Calculated properties

* monoclinic Tl2HgTe2 [No. 14]: r2SCAN+rVV10 bulk modulus 19 GPa
* CaO2 [C2/c]: r2SCAN+rVV10 bulk modulus 107 GPa